Calculations on trigonal ScTa₂O₆ in P321 with r2SCAN yield a volume of 11.5 Å³ per atom. Calculations on tetragonal NbMnRu₂ in P4/mmm with r2SCAN yield a volume of 14.9 Å³ per atom. Calculations on SrNi4Si6 in I-42m with r2SCAN yield a volume of 14.5 Å³ per atom. Calculations on rhombohedral SrScMg₂In₄ in R3̄m with r2SCAN yield a volume of 26.7 Å³ per atom. Calculations on trigonal KRhCdH₆ in P312 with r2SCAN yield a volume of 13.1 Å³ per atom. With r2SCAN, we obtain for Cs4CdZnSn2 in C2/m a volume of 45.5 Å³ per atom. Calculations on tetragonal Zr₈Cu₃Ag in P4/mmm with r2SCAN yield a volume of 19.8 Å³ per atom. With r2SCAN, we obtain for monoclinic Am₃NbO₆ in P2₁/c a volume of 14.5 Å³ per atom. Calculations on CoRhP in P4/nmm with r2SCAN yield a volume of 11.8 Å³ per atom. Calculations on tetragonal La₂TiRh₄P₃ in P4̄m2 with r2SCAN yield a volume of 17.3 Å³ per atom. Calculations on rhombohedral CsWBr₆ in R3m with r²SCAN+U+rVV10 yield a volume of 36.5 Å³ per atom. With r2SCAN, we obtain for orthorhombic Mg₃Zn₅ in Cmmm a volume of 16.6 Å³ per atom. Calculations on Ca2CoPtO6 in P-1 with r²SCAN+U yield a volume of 11.4 Å³ per atom. Calculations on triclinic C₁₀H₁₂I₂N₂ in P1̄ with r²SCAN+rVV10 yield a volume of 11.5 Å³ per atom. With r²SCAN+U, we obtain for triclinic Li₆Mn₂O₇ in P1̄ a volume of 8.6 Å³ per atom. With r²SCAN+rVV10, we obtain for monoclinic Na₂Li₃TlBr₆ in C2/m a volume of 24.8 Å³ per atom. With r2SCAN, we obtain for trigonal MgZnPbAs₂ in P3m1 a volume of 23.3 Å³ per atom. Calculations on monoclinic K₂Cd₃Ge₂S₈ in C2 with r²SCAN+rVV10 yield a volume of 24.8 Å³ per atom. Calculations on orthorhombic Mg₂Rh₃Al in Cmmm with r2SCAN yield a volume of 14.1 Å³ per atom. Calculations on monoclinic Y₆GeTe₂Se₃ in C2/m with r²SCAN+rVV10 yield a volume of 25.8 Å³ per atom. With r²SCAN+rVV10, we obtain for TaOBrCl2 in C2/m a volume of 23.6 Å³ per atom. Calculations on orthorhombic ZrFe₅P₃ in Pnma with r2SCAN yield a volume of 12.2 Å³ per atom. Calculations on trigonal Np₂AsH₂S in P3̄m1 with r2SCAN yield a volume of 16.6 Å³ per atom. Calculations on monoclinic ZrMo₂Mn₉ in Cm with r2SCAN yield a volume of 14.2 Å³ per atom. Calculations on trigonal Cs₃Hg₂F₉ in P3̄m1 with r2SCAN yield a volume of 20.3 Å³ per atom. With r²SCAN+rVV10, we obtain for monoclinic Zn₂PaBr₈ in C2/m a volume of 36.2 Å³ per atom. Calculations on tetragonal ScHfGe in P4/nmm with r2SCAN yield a volume of 20.5 Å³ per atom. With r2SCAN, we obtain for cubic SrCaPtAg in F4̄3m a volume of 24.6 Å³ per atom. With r2SCAN, we obtain for La3Co4Ni2 in C2/m a volume of 19.6 Å³ per atom. Calculations on NaCu3TiTe4 in P-43m with r²SCAN+rVV10 yield a volume of 26.7 Å³ per atom. With r2SCAN, we obtain for LiGd2Ru in Fm-3m a volume of 21.4 Å³ per atom. With r2SCAN, we obtain for tetragonal CaPd₂Ge₂ in I4/mmm a volume of 18.8 Å³ per atom.